Calculated properties

the gas-phase ligand exchange PtH(CH3)(CO)2 + SiH4 → PtH2(CO)2 + SiH3CH3 was studied in PBE0-D3(BJ) on a saddle from the learned potential OrbMol-v2 (remark: not checked against measurements; DFT didn't confirm this saddle), where its TS electronic energy relative to the isolated reactants (singlet surface, step 2 of 2) equals 111.2 kJ/mol.
the gas-phase ligand exchange Ti(N(CH3)2)2Cl2 + AlH3 → TiH(N(CH3)2)2Cl + AlH2Cl was studied in PBE0-D3(BJ) on a saddle from the learned potential OrbMol-v2 (remark: not checked against measurements; DFT didn't confirm this saddle), where its TS electronic energy relative to the isolated reactants (singlet surface, step 1 of 2) equals -73.5 kJ/mol.